c-Si, As-Pt pair (As_Si–Pt_Si), charge 0, spin 1/2, about Cs symmetry, nucleus: Pt with 3 Si at 2.31 to 2.33 Å and 1 As at 2.43 Å, part of the defect and with the most spin by PBEsol on HSE06 geometries => spin-up minus spin-down electron count in the atom's Voronoi cell 0.172 electrons